Computed values

r2SCAN predicts that AlCdAsSe (Pca2₁) has a net spin moment of 0.0 μ_B/atom.
r2SCAN predicts that Ru16AgSi15 (Fm-3m) has a net spin moment of 0.0 μ_B/atom.